Relaxed structures from a DFT study of these cases:
- an O vacancy with added H near the interface of amorphous ZrO2 on amorphous SiO2
- an O vacancy near the interface of amorphous ZrO2 on amorphous SiO2

They can include metastable forms and reference structures, such as a clean host or a free molecule. Learned potentials proposed many of the starting structures, and made any amorphous part.

A periodic cell (HO149Si35Zr40, charge +3), relaxed in r2SCAN:
225
Lattice="11 0 0 0 11 0 0 0 24.5741" pbc="T T T"
Si 7.948 2.312 0.244
O 7.04 3.708 0.283
Zr 3.237 10.719 0.272
O 0.643 8.628 0.443
O 1.177 3.253 0.545
Zr 4.292 7.533 0.908
O 6.991 1.209 1.014
O 9.28 2.744 1.09
Zr 10.65 4.665 1.085
O 8.793 5.774 1.137
O 6.202 8.026 1.244
Zr 10.73 10.259 1.284
O 1.534 0.21 1.352
O 8.951 8.64 1.43
Zr 7.195 10.016 1.539
O 3.94 0.792 1.923
O 3.31 9.166 2.014
O 9.018 0.073 2.092
Zr 2.216 2.099 2.069
O 0.53 5.97 2.356
O 4.127 3.252 2.501
O 3.368 6.604 2.506
Zr 7.75 4.9 2.635
Zr 5.622 1.875 2.767
O 0.192 1.655 3.016
O 0.16 9.053 3.002
Zr 9.22 1.875 3.137
O 7.347 2.943 3.053
O 9.694 4.181 3.143
O 5.782 10.728 3.051
Zr 1.663 7.651 3.294
O 1.688 3.644 3.41
O 5.84 5.326 3.431
O 7.502 9.098 3.395
Zr 9.305 8.225 3.495
Zr 3.682 10.407 3.609
Zr 3.773 4.931 3.657
O 8.163 6.457 3.924
O 2.549 1.03 3.987
Zr 0.205 5.045 4.346
O 8.159 0.553 4.502
O 10.848 7.139 4.622
O 2.745 8.714 4.637
O 2.092 5.977 4.691
O 5.332 1.641 4.755
Zr 1.054 2.051 4.969
Zr 6.681 10.058 4.977
O 9.856 2.382 5.245
Zr 6.529 6.159 5.301
O 3.707 3.779 5.435
O 4.652 10.153 5.404
O 0.19 0.177 5.548
O 9.092 8.949 5.48
O 4.451 6.211 5.562
O 6.131 8.149 5.581
O 7.157 4.296 5.721
O 1.08 3.886 5.875
O 9.904 5.269 5.963
Zr 9.202 0.403 6.196
Zr 4.173 8.241 6.261
Zr 4.303 2.087 6.385
Zr 8.779 3.685 6.521
Zr 9.886 7.325 6.487
O 2.27 1.425 6.632
Zr 2.621 5.105 6.637
O 7.339 10.595 6.912
O 7.936 6.659 7.011
O 0.291 8.601 7.233
Zr 1.216 10.645 7.182
O 8.29 1.867 7.293
O 2.716 9.356 7.476
O 5.752 2.813 7.742
O 0.846 5.937 7.697
O 3.222 6.808 7.74
O 4.693 0.575 7.85
O 10.378 0.058 8.025
O 3.209 3.664 8.129
O 5.001 8.666 8.151
Zr 6.716 0.932 8.351
O 0.337 3.158 8.387
O 5.618 5.687 8.408
O 8.854 4.252 8.576
Zr 1.558 7.734 8.585
Zr 7.661 6.083 8.932
O 2.094 0.352 9.037
Zr 3.939 10.174 9.119
Zr 1.878 2.357 9.249
O 9.678 6.781 9.164
Zr 5.055 3.918 9.349
Zr 10.872 4.873 9.254
Zr 4.695 7.174 9.586
O 8.483 1.109 9.727
O 6.057 10.485 9.784
O 6.842 7.644 9.853
O 3.042 8.383 9.904
O 0.358 9.153 9.903
Zr 10.22 10.953 9.982
O 6.173 2.226 10.219
O 6.893 4.594 10.264
O 0.983 6.454 10.263
Zr 8.205 3.064 10.391
O 3.709 2.532 10.474
O 3.791 5.499 10.53
O 0.269 1.504 10.707
O 1.369 3.891 10.818
Zr 10.346 7.709 10.922
O 9.049 9.446 10.926
O 9.787 4.195 10.961
Zr 7.032 9.287 11.07
H 3.275 2.668 11.367
O 5.073 8.303 11.444
O 3.968 10.628 11.382
Zr 5.14 1.367 11.801
O 8.754 6.738 11.773
Zr 2.133 5.615 11.892
O 7.027 0.134 12.173
Zr 10.914 2.904 12.207
O 8.855 2.137 12.318
Si 4.163 9.312 12.33
O 0.577 7.11 12.596
O 3.45 2.002 12.798
Si 7.643 1.338 13.118
O 6.333 2.296 13.101
O 7.189 8.249 13.087
O 2.874 8.687 13.051
Si 8.312 7.046 13.275
O 0.912 4.41 13.386
O 3.326 6.02 13.42
O 0.812 1.752 13.48
O 5.165 9.785 13.569
Si 2.349 1.526 13.894
O 9.528 7.793 14.044
O 7.728 5.833 14.149
Si 0.112 7.49 14.136
O 2.464 10.945 14.084
Si 6.162 8.727 14.319
Si 2.305 9.407 14.419
O 8.072 0.81 14.562
O 9.656 4.181 14.608
O 0.807 8.855 14.605
Si 4.288 6.123 14.719
O 5.352 7.387 14.659
Si 0.223 4.654 14.892
O 5.037 4.691 14.86
O 0.396 6.249 15.115
O 2.691 2.308 15.239
Si 8.322 4.855 15.321
O 7.185 9.433 15.347
O 3.148 9.131 15.746
Si 7.953 10.815 15.837
O 7.202 3.831 15.886
O 3.518 6.346 16.133
O 0.659 3.911 16.235
Si 5.591 3.917 16.186
O 4.962 2.442 16.455
O 8.863 5.745 16.546
O 9.444 10.751 16.46
Si 3.411 2.003 16.652
O 3.155 0.468 17.042
O 7.068 0.35 17.069
O 0.397 1.398 17.118
Si 3.47 9.898 17.138
O 5.041 9.835 17.351
Si 0.951 2.898 17.486
O 5.111 4.78 17.488
Si 4.286 6.189 17.564
Si 10.121 0.571 17.704
O 2.557 2.885 17.712
O 5.442 7.297 17.772
Si 6.308 10.395 18.13
Si 8.926 5.739 18.168
O 2.695 9.129 18.306
O 9.198 1.699 18.45
O 10.277 6.487 18.616
O 7.143 9.075 18.589
O 8.774 4.242 18.731
O 3.217 6.489 18.741
O 7.713 6.533 18.802
O 0.211 3.341 18.857
Si 6.552 7.596 18.907
O 10.446 10.49 18.856
Si 9.666 3.026 19.274
Si 2.679 7.908 19.369
O 5.97 0.228 19.462
O 1.184 7.723 19.848
Si 10.687 7.206 20.001
Si 9.831 10.119 20.313
O 5.964 7.407 20.402
O 9.787 8.505 20.402
O 8.35 10.714 20.583
O 3.574 8.355 20.654
Si 6.903 0.406 20.768
O 9.478 2.857 20.887
O 7.037 1.989 21.028
O 10.557 6.102 21.195
Si 4.73 7.531 21.432
O 10.806 10.814 21.408
Si 8.174 2.778 21.851
O 4.069 6.126 21.897
O 6.138 10.752 22.034
O 7.662 4.246 22.301
Si 10.732 6.535 22.745
O 1.068 7.505 22.702
O 5.332 8.341 22.728
Si 0.355 0.308 22.825
O 0.935 1.836 22.784
O 2.552 4.043 22.939
O 5.133 4.075 23.107
Si 3.835 5.053 23.102
O 9.441 7.38 23.207
Si 6.054 9.71 23.235
O 1.656 10.27 23.167
O 8.359 1.985 23.281
Si 6.613 4.568 23.498
Si 1.918 2.759 23.697
Si 1.537 8.657 23.696
O 10.906 5.338 23.826
O 6.666 6.112 23.884
O 10.357 0.054 24.048
O 7.477 9.411 23.973
O 3.104 8.618 24.129
O 3.02 1.755 24.362
O 3.78 5.888 24.485
Zr 8.044 7.413 24.538
O 5.221 10.295 24.52

A periodic cell (HO149Si35Zr40, charge +3), relaxed in r2SCAN:
225
Lattice="11 0 0 0 11 0 0 0 24.5741" pbc="T T T"
Si 7.951 2.286 0.236
Zr 3.23 10.71 0.239
O 7.04 3.679 0.292
O 0.619 8.614 0.412
O 1.17 3.236 0.521
Zr 4.288 7.528 0.882
O 6.993 1.182 1
O 9.288 2.713 1.071
Zr 10.647 4.646 1.072
O 8.79 5.747 1.123
O 6.2 8.015 1.236
O 1.53 0.194 1.31
Zr 10.727 10.242 1.27
O 8.949 8.608 1.427
Zr 7.199 9.991 1.54
O 3.942 0.776 1.884
Zr 2.215 2.08 2.042
O 3.309 9.149 1.988
O 9.016 0.047 2.083
O 0.529 5.947 2.34
O 4.123 3.24 2.47
O 3.376 6.591 2.485
Zr 7.749 4.877 2.628
Zr 5.618 1.857 2.717
O 0.187 1.621 2.989
O 7.347 2.918 3.033
O 0.168 9.028 2.984
O 5.784 10.705 3.025
Zr 9.22 1.852 3.126
O 9.695 4.157 3.126
Zr 1.671 7.623 3.284
O 1.678 3.614 3.389
O 5.841 5.317 3.41
O 7.511 9.081 3.398
Zr 9.316 8.205 3.499
Zr 3.781 4.915 3.639
Zr 3.688 10.386 3.582
O 2.537 0.999 3.921
O 8.169 6.44 3.909
Zr 0.21 5.017 4.334
O 8.17 0.533 4.499
O 10.857 7.11 4.618
O 2.756 8.689 4.618
O 5.331 1.61 4.701
O 2.099 5.947 4.665
Zr 1.06 2.021 4.938
Zr 6.679 10.05 4.965
O 9.859 2.364 5.224
Zr 6.536 6.154 5.284
O 3.714 3.757 5.406
O 4.65 10.139 5.385
O 0.194 0.157 5.539
O 9.114 8.917 5.481
O 4.458 6.194 5.554
O 6.131 8.139 5.571
O 7.151 4.277 5.67
O 1.085 3.854 5.863
O 9.902 5.236 5.949
Zr 9.217 0.373 6.192
Zr 4.173 8.219 6.247
Zr 4.31 2.048 6.331
O 2.322 1.354 6.524
Zr 8.761 3.661 6.486
Zr 9.903 7.294 6.493
Zr 2.623 5.066 6.636
O 7.361 10.565 6.892
O 7.934 6.628 7.002
O 0.305 8.597 7.224
Zr 1.244 10.664 7.176
O 8.323 1.842 7.299
O 2.728 9.354 7.467
O 5.799 2.78 7.66
O 0.824 5.939 7.674
O 3.211 6.79 7.731
O 4.72 0.556 7.815
O 10.411 0.053 8.03
O 3.23 3.662 8.094
O 5.003 8.634 8.14
Zr 6.737 0.901 8.338
O 0.46 3.135 8.447
O 5.598 5.699 8.429
O 8.879 4.235 8.543
Zr 1.565 7.734 8.567
Zr 7.644 6.078 8.935
O 2.127 0.37 9.04
O 9.663 6.789 9.146
Zr 3.966 10.17 9.095
Zr 10.856 4.826 9.203
Zr 5.105 3.811 9.252
Zr 1.978 2.354 9.443
Zr 4.704 7.181 9.6
O 8.532 1.055 9.731
O 6.081 10.424 9.708
O 6.827 7.62 9.898
O 3.048 8.406 9.89
O 0.373 9.123 9.909
Zr 10.262 10.942 9.989
O 6.235 2.173 10.153
O 6.908 4.559 10.226
O 0.965 6.405 10.25
O 3.814 2.598 10.361
Zr 8.211 3.023 10.367
O 3.716 5.607 10.659
O 0.304 1.479 10.802
O 1.351 3.878 10.893
O 9.799 4.164 10.947
Zr 10.323 7.688 10.896
O 9.069 9.437 10.93
Zr 7.042 9.346 11.063
O 3.973 10.712 11.415
O 5.071 8.384 11.472
Zr 4.899 1.579 11.79
Zr 2.067 5.542 11.792
O 8.746 6.716 11.778
O 6.97 0.138 12.171
O 8.791 2.161 12.317
Zr 10.864 2.886 12.262
Si 4.208 9.414 12.365
O 0.585 7.099 12.59
O 3.268 2.081 12.826
O 6.253 2.378 13.035
Si 7.531 1.378 13.081
O 7.169 8.245 13.1
O 2.92 8.713 13.094
Si 8.287 7.036 13.269
O 0.91 4.394 13.438
H 3.185 7.262 13.368
O 0.661 1.76 13.638
O 3.327 6.281 13.569
O 5.161 9.814 13.653
Si 2.23 1.558 13.941
O 9.51 7.763 14.047
O 2.396 10.963 14.031
O 7.692 5.826 14.145
Si 0.092 7.471 14.121
Si 6.205 8.777 14.353
Si 2.253 9.454 14.445
O 7.953 0.913 14.558
O 0.78 8.849 14.575
O 9.64 4.207 14.666
O 5.403 7.446 14.791
Si 0.216 4.66 14.93
O 4.97 4.724 14.911
Si 4.348 6.206 14.89
O 0.399 6.26 15.131
O 2.64 2.256 15.313
Si 8.292 4.883 15.34
O 7.255 9.482 15.341
O 3.077 9.174 15.774
Si 7.955 10.9 15.818
O 7.168 3.852 15.89
Si 5.57 3.915 16.218
O 0.661 3.943 16.287
O 3.543 6.403 16.27
O 9.464 10.861 16.393
O 4.944 2.441 16.457
O 8.78 5.808 16.564
Si 3.401 1.99 16.706
O 7.086 0.369 17.09
O 3.193 0.462 17.148
O 0.43 1.417 17.159
Si 3.503 9.889 17.169
O 5.089 9.8 17.264
Si 0.964 2.922 17.531
O 5.112 4.757 17.541
Si 10.126 0.603 17.692
Si 4.313 6.171 17.695
O 2.571 2.904 17.759
O 5.477 7.266 17.875
Si 6.321 10.376 18.107
Si 8.927 5.764 18.181
O 9.205 1.721 18.447
O 2.796 9.091 18.357
O 10.3 6.497 18.59
O 7.172 9.073 18.581
O 8.786 4.252 18.698
O 10.405 10.479 18.814
O 0.218 3.355 18.902
O 3.249 6.456 18.871
O 7.759 6.544 18.918
Si 6.597 7.61 18.983
Si 9.662 3.043 19.282
O 5.933 0.182 19.445
Si 2.702 7.898 19.445
O 1.182 7.75 19.846
Si 10.689 7.212 19.989
Si 9.809 10.118 20.285
O 9.778 8.504 20.381
O 5.993 7.477 20.473
O 8.325 10.704 20.557
O 3.565 8.345 20.748
Si 6.869 0.372 20.753
O 9.432 2.865 20.883
O 6.995 1.955 21.021
O 10.551 6.097 21.17
O 10.782 10.824 21.374
Si 4.742 7.518 21.492
Si 8.128 2.758 21.843
O 4.111 6.083 21.893
O 6.115 10.687 22.01
O 7.605 4.221 22.294
Si 10.715 6.516 22.729
O 1.051 7.489 22.682
Si 0.332 0.295 22.803
O 0.913 1.823 22.76
O 5.33 8.296 22.81
O 2.532 4.029 22.909
Si 3.818 5.028 23.105
O 1.632 10.254 23.128
O 5.103 4.036 23.156
O 9.415 7.351 23.185
O 8.336 1.963 23.265
Si 6.058 9.689 23.251
Si 6.586 4.54 23.518
Si 1.901 2.743 23.669
Si 1.518 8.647 23.671
O 10.894 5.317 23.805
O 6.643 6.081 23.909
O 10.339 0.034 24.028
O 7.488 9.401 23.971
O 3.084 8.615 24.106
O 3.012 1.74 24.32
O 3.734 5.886 24.469
Zr 8.037 7.388 24.541
O 5.222 10.29 24.518

A periodic cell (HO149Si35Zr40, charge +3), relaxed in r2SCAN:
225
Lattice="11 0 0 0 11 0 0 0 24.5741" pbc="T T T"
Si 8.045 2.306 0.201
Zr 3.235 10.723 0.203
O 7.092 3.676 0.286
O 0.606 8.61 0.312
O 1.245 3.23 0.511
Zr 4.351 7.544 0.84
O 7.076 1.177 0.933
O 9.373 2.735 1.048
Zr 10.746 4.692 1.039
O 8.877 5.761 1.101
O 6.266 8.013 1.232
Zr 10.767 10.226 1.196
O 1.565 0.208 1.323
O 9.02 8.627 1.37
Zr 7.274 9.977 1.491
O 3.94 0.774 1.883
O 9.111 0.084 2.048
Zr 2.264 2.113 2.041
O 3.286 9.097 2.009
O 0.646 5.969 2.305
O 4.228 3.242 2.363
O 3.528 6.578 2.48
Zr 5.719 1.846 2.556
Zr 7.862 4.878 2.615
O 0.276 9.021 2.913
O 5.818 10.651 2.904
O 0.328 1.675 3.047
O 7.454 2.919 2.986
Zr 9.322 1.878 3.121
O 9.806 4.177 3.117
O 1.831 3.674 3.342
Zr 1.826 7.645 3.254
Zr 9.432 8.22 3.443
O 7.625 9.112 3.36
O 5.966 5.271 3.47
Zr 3.739 10.384 3.547
Zr 3.869 4.847 3.599
O 8.28 6.451 3.9
O 2.766 1.098 4.118
Zr 0.322 5.049 4.327
O 8.286 0.563 4.44
O 5.594 1.561 4.519
O 2.232 5.968 4.632
O 10.972 7.12 4.561
O 2.837 8.73 4.661
Zr 6.749 10.142 4.855
Zr 1.133 2.05 4.992
O 9.94 2.39 5.257
Zr 6.637 6.195 5.261
O 3.85 3.693 5.356
O 9.277 8.957 5.401
O 4.699 10.28 5.354
O 0.285 0.176 5.527
O 6.18 8.222 5.506
O 4.581 6.224 5.647
O 1.229 3.895 5.811
O 7.358 4.448 5.938
Zr 4.364 1.778 6.045
O 10.053 5.294 6.014
Zr 9.295 0.423 6.184
Zr 4.295 8.322 6.34
Zr 10.02 7.357 6.416
Zr 2.83 5.158 6.576
O 2.284 1.423 6.735
Zr 8.977 3.679 6.676
O 7.415 10.629 6.759
O 8.04 6.872 7.011
O 0.523 8.44 7.176
Zr 1.214 10.49 7.168
O 5.756 2.578 7.34
O 8.528 1.831 7.463
O 4.71 0.414 7.647
O 2.817 9.366 7.616
O 1.159 5.8 7.763
O 3.494 6.816 7.821
O 10.329 10.718 7.927
O 3.339 3.781 8.033
O 0.196 3.066 8.159
O 5.111 8.782 8.194
Zr 6.745 0.877 8.251
O 8.864 4.329 8.686
Zr 1.721 7.612 8.655
Zr 2.001 2.33 8.792
Zr 7.919 6.225 8.847
O 5.949 5.512 8.859
Zr 5.179 3.603 9.033
O 1.721 0.3 9.078
O 9.924 6.722 9.096
Zr 3.966 10.422 9.195
Zr 0.043 4.733 9.253
Zr 4.992 7.325 9.608
O 3.91 1.828 9.721
O 6.805 2.514 9.668
O 8.41 0.365 9.769
O 7.064 7.75 9.835
O 5.962 10.704 9.753
O 0.541 8.933 9.912
Zr 10.415 10.684 9.937
O 3.122 8.321 10.105
O 1.531 3.585 10.346
Zr 8.711 2.467 10.406
O 1.159 6.372 10.361
O 10.598 1.471 10.81
O 4.039 6.033 10.889
Zr 7.275 9.636 10.917
O 10.019 4.028 10.968
Zr 10.393 7.535 10.969
O 9.316 9.27 11.019
O 4.874 3.81 11.108
H 4.518 4.791 11.203
O 5.234 8.721 11.34
O 3.877 10.914 11.473
O 8.776 6.54 11.74
Zr 4.235 2.004 11.78
Zr 2.607 6.981 11.843
Zr 0.437 3.046 12.108
O 8.175 2.316 12.27
Si 4.34 9.639 12.337
O 7.324 10.858 12.398
O 2.458 2.238 12.646
O 0.609 7.233 12.655
O 2.961 8.87 12.916
O 5.691 1.777 13.039
O 7.162 8.181 13
Si 7.237 1.294 13.136
Si 8.263 6.98 13.206
O 0.249 1.698 13.633
O 0.698 4.353 13.581
O 3.268 6.372 13.607
O 5.194 9.86 13.687
Si 1.785 1.508 14.004
O 9.48 7.751 13.97
O 2.24 10.979 13.977
O 7.664 5.809 14.128
Si 0.049 7.486 14.192
Si 6.266 8.77 14.276
Si 2.271 9.447 14.37
O 0.819 8.832 14.619
O 7.708 1.102 14.663
O 5.443 7.479 14.782
O 4.893 4.803 14.91
Si 4.287 6.312 14.856
O 9.516 4.227 15
Si 0.084 4.664 15.051
O 2.492 2.215 15.239
O 0.284 6.281 15.209
O 7.297 9.521 15.261
Si 8.158 4.969 15.442
O 3.173 9.19 15.647
Si 7.881 10.966 15.795
O 7.046 3.918 15.96
Si 5.444 3.953 16.194
O 4.847 2.451 16.304
O 3.561 6.525 16.292
O 9.415 10.951 16.317
O 0.673 3.994 16.385
Si 3.338 1.958 16.604
O 8.494 6.015 16.637
O 3.21 0.419 17.025
O 7.058 0.325 17.135
O 0.405 1.422 17.148
Si 3.526 9.852 17.089
O 5.092 9.707 17.308
Si 10.073 0.631 17.642
Si 0.961 2.913 17.557
O 4.944 4.697 17.557
O 2.568 2.828 17.732
Si 4.298 6.179 17.697
O 5.561 7.152 17.925
Si 6.32 10.311 18.134
Si 8.876 5.834 18.199
O 2.762 9.085 18.269
O 9.175 1.745 18.431
O 10.273 6.569 18.533
O 8.849 4.281 18.593
O 7.2 9.027 18.609
O 10.322 10.48 18.756
O 3.253 6.495 18.887
O 0.245 3.307 18.956
Si 6.624 7.575 19.049
Si 9.662 3.065 19.243
O 7.8 6.517 19.16
Si 2.684 7.938 19.407
O 5.917 0.123 19.471
O 1.162 7.808 19.806
Si 10.678 7.25 19.942
Si 9.792 10.141 20.251
O 9.776 8.53 20.392
O 5.969 7.55 20.521
O 8.32 10.722 20.595
O 3.525 8.389 20.738
Si 6.851 0.365 20.765
O 9.393 2.917 20.841
O 6.963 1.951 21.039
O 10.578 6.109 21.111
O 10.803 10.86 21.31
Si 4.694 7.554 21.489
Si 8.112 2.778 21.809
O 4.095 6.102 21.88
O 6.094 10.694 22.034
O 7.583 4.235 22.282
O 1.105 7.488 22.615
Si 0.355 0.316 22.739
O 0.942 1.842 22.727
Si 10.769 6.513 22.667
O 5.283 8.294 22.843
O 2.553 4.038 22.89
Si 3.822 5.051 23.093
O 1.657 10.272 23.077
O 8.402 1.999 23.229
O 5.105 4.058 23.189
O 9.46 7.324 23.151
Si 6.051 9.676 23.253
Si 6.597 4.545 23.527
Si 1.944 2.74 23.636
Si 1.542 8.658 23.602
O 10.971 5.325 23.761
O 6.66 6.083 23.942
O 7.501 9.379 23.933
O 10.375 0.059 23.978
O 3.088 8.646 24.104
O 3.057 1.723 24.263
O 3.725 5.92 24.451
Zr 8.091 7.38 24.503
O 5.237 10.267 24.549

A periodic cell (HO149Si35Zr40, charge +1), relaxed in r2SCAN:
225
Lattice="11 0 0 0 11 0 0 0 24.5741" pbc="T T T"
O 7.034 3.695 0.09
Zr 8.036 7.366 0.091
Si 7.994 2.375 0.19
Zr 3.271 10.768 0.245
O 0.734 8.691 0.493
O 1.194 3.285 0.555
O 7.037 1.258 0.944
Zr 4.316 7.578 0.911
O 9.306 2.804 1.078
Zr 10.604 4.661 1.16
O 6.232 8.007 1.217
O 1.577 0.28 1.29
Zr 10.769 10.336 1.296
O 9.028 8.725 1.393
O 8.704 5.87 1.486
Zr 7.251 10.086 1.491
O 3.961 0.863 1.895
O 9.036 0.139 2.034
O 3.341 9.231 1.96
Zr 2.234 2.141 2.089
O 0.62 5.924 2.321
O 4.18 3.345 2.502
O 3.439 6.679 2.514
Zr 5.671 1.939 2.724
O 0.215 1.591 2.996
O 7.38 3.021 3.009
O 0.2 9.132 2.993
O 5.824 10.77 2.961
Zr 9.257 1.918 3.135
O 9.805 4.161 3.243
Zr 7.85 5.01 3.179
Zr 1.679 7.686 3.274
O 7.515 9.084 3.311
O 1.673 3.596 3.442
Zr 9.339 8.261 3.423
Zr 3.713 10.453 3.56
Zr 3.913 5.013 3.696
O 5.918 5.459 3.687
O 2.574 1.044 3.981
O 8.169 0.595 4.406
Zr 0.353 5.039 4.385
O 8.329 6.627 4.365
O 10.916 7.144 4.492
O 2.711 8.788 4.607
O 5.368 1.671 4.676
O 2.181 6.007 4.673
Zr 6.704 10.064 4.887
Zr 1.123 2.025 5.026
O 9.972 2.355 5.237
O 9.211 9.091 5.347
O 4.702 10.158 5.289
O 3.871 3.849 5.399
O 7.581 4.38 5.518
O 0.272 0.171 5.634
O 6.167 8.147 5.558
O 4.442 6.291 5.673
Zr 6.508 6.169 5.768
O 1.24 3.883 5.886
Zr 9.212 0.363 6.118
O 10.149 5.316 6.108
Zr 9.816 7.335 6.313
Zr 4.161 8.361 6.27
Zr 4.453 2.135 6.399
Zr 9.027 3.634 6.639
O 2.397 1.556 6.708
Zr 2.768 5.155 6.664
O 7.309 10.625 6.776
O 8.04 6.758 7.142
O 0.482 8.104 7.199
Zr 0.924 10.151 7.186
O 8.403 1.816 7.26
O 2.813 9.606 7.482
O 4.863 0.496 7.644
O 5.929 2.802 7.681
O 3.276 6.934 7.711
O 9.906 10.351 7.825
O 3.412 3.664 8.016
O 1.225 5.54 8.055
O 5.113 8.729 8.058
O 0.058 3.002 8.17
O 5.825 5.757 8.171
Zr 6.78 0.908 8.297
Zr 1.872 2.218 8.632
O 8.81 4.22 8.609
O 1.04 0.36 8.797
Zr 1.647 7.438 8.871
Zr 7.787 6.04 9.062
Zr 4.003 10.315 9.114
Zr 5.111 3.956 9.334
Zr 10.847 4.645 9.319
O 9.815 6.533 9.316
Zr 4.869 7.293 9.459
O 3.409 1.308 9.66
O 6.067 10.463 9.748
O 8.424 1.081 9.754
O 3.174 8.443 9.841
O 0.426 8.925 9.791
Zr 10.183 10.764 9.817
O 6.91 7.597 9.931
O 5.937 2.245 10.262
O 6.873 4.62 10.302
O 3.905 5.602 10.255
O 1.387 3.537 10.452
Zr 8.018 2.914 10.64
O 1.11 6.2 10.552
O 9.095 9.28 10.814
O 9.831 3.811 11.037
Zr 10.42 7.614 11.035
Zr 7.076 9.363 11.116
O 10.92 1.007 11.161
Zr 4.273 1.724 11.534
O 5.115 8.354 11.47
O 3.853 10.625 11.462
Zr 2.566 4.83 11.569
O 8.877 6.643 11.984
Zr 0.155 2.666 12.111
Si 4.202 9.345 12.372
O 7.294 10.87 12.359
O 2.457 2.189 12.526
O 8.04 2.371 12.533
O 0.43 7.646 12.72
O 5.536 1.712 13.056
Si 7.081 1.229 13.201
O 1.007 4.397 13.241
H 3.132 7.027 13.179
O 7.218 8.21 13.155
O 2.935 8.642 13.161
O 3.471 6.098 13.344
Si 8.342 7.035 13.432
O 5.172 9.767 13.635
O 0.362 1.848 13.935
O 2.171 10.935 13.928
Si 1.932 1.519 13.96
O 7.67 5.835 14.277
Si 0.047 7.6 14.275
Si 6.195 8.742 14.348
O 9.44 7.764 14.383
O 9.668 4.222 14.507
Si 2.265 9.437 14.461
O 7.497 0.987 14.747
Si 0.259 4.642 14.696
Si 4.386 6.128 14.745
O 5.403 7.388 14.739
O 5.03 4.652 14.837
O 0.857 8.831 14.938
O 0.468 6.222 14.989
O 2.812 2.177 15.115
Si 8.382 4.814 15.328
O 7.121 9.461 15.453
O 3.271 9.328 15.701
O 7.221 3.831 15.922
Si 7.753 10.918 15.914
O 0.71 3.905 16.06
O 3.512 6.345 16.089
Si 5.614 3.904 16.186
O 9.314 10.951 16.37
O 4.974 2.44 16.459
Si 3.419 2 16.601
O 9.03 5.6 16.577
O 3.12 0.518 17.135
O 0.381 1.442 17.072
Si 3.412 9.942 17.185
O 6.992 0.319 17.275
Si 0.939 2.961 17.354
O 5.098 4.793 17.459
Si 4.244 6.182 17.544
Si 10.061 0.666 17.631
O 2.548 2.954 17.579
O 4.926 9.835 17.619
O 5.366 7.31 17.795
Si 8.974 5.758 18.178
O 2.513 9.075 18.198
Si 6.225 10.389 18.33
O 9.196 1.814 18.41
O 7.707 6.593 18.606
O 0.215 3.456 18.721
O 3.127 6.457 18.679
O 10.289 6.544 18.67
O 7.04 9.065 18.785
O 10.364 10.557 18.775
O 8.767 4.334 18.891
Si 6.502 7.548 18.921
Si 9.716 3.099 19.26
Si 2.646 7.898 19.309
O 5.915 0.258 19.641
O 1.22 7.698 19.965
Si 10.692 7.248 20.064
Si 9.85 10.197 20.278
O 5.96 7.17 20.399
O 9.832 8.586 20.399
O 3.681 8.4 20.463
O 8.37 10.766 20.593
Si 6.951 0.49 20.853
O 9.626 2.862 20.871
O 7.148 2.074 21.003
O 10.49 6.167 21.263
O 10.859 10.899 21.34
Si 4.728 7.554 21.374
Si 8.309 2.836 21.825
O 3.927 6.26 21.918
O 7.762 4.308 22.199
O 6.252 10.919 22.186
O 5.363 8.457 22.576
Si 0.387 0.332 22.797
O 0.963 1.865 22.789
Si 10.665 6.585 22.824
O 1.045 7.495 22.779
O 5.167 4.194 22.903
O 2.558 4.101 22.959
Si 3.843 5.119 23.083
O 1.679 10.278 23.123
O 8.508 2.042 23.245
Si 6.101 9.738 23.245
O 9.419 7.475 23.289
Si 6.659 4.609 23.359
Si 1.939 2.799 23.709
Si 1.567 8.679 23.711
O 6.743 6.147 23.763
O 10.757 5.36 23.891
O 10.389 0.041 24.007
O 7.498 9.379 23.985
O 3.15 8.635 24.076
O 3.074 1.8 24.311
O 3.874 5.897 24.495
O 5.252 10.274 24.539
